Computed values

Crystal, System, Functional, Remark, Result
Ru(0001)-(2×2) with 0.25 ML of O in hcp sites, "C atom (in C9H15Pt; bonded to 3 H and Pt; one of 3 alike) of the adsorbed product of the step Pt(MeCp)Me3 → C9H15Pt* + H* (Pt(MeCp)Me3 dissociates at a C-H bond of the ring's methyl), coverage 0.99 per nm²", RPBE ΔSCF on r2SCAN+rVV10 geometries, "not checked against measurements; the product may have lower forms; a charge-transfer final state, so the main line may lie higher", "core-level C 1s binding-energy shift (relative to C bonded to 3 H and Pt in gaseous Pt(MeCp)Me3, after adding the adsorbate-free surface's work function) -0.19 eV"
α-cristobalite SiO2(101) with 4.9 single silanols per nm², "C atom (in a molecule with no bond to the surface; bonded to 3 H and C) of intact adsorbed EtOH, coverage 0.61 per nm²", HSE06 ΔSCF on r2SCAN+rVV10 geometries, not checked against measurements, core-level C 1s binding-energy shift (relative to C bonded to 3 H and C in gaseous EtOH) 0.18 eV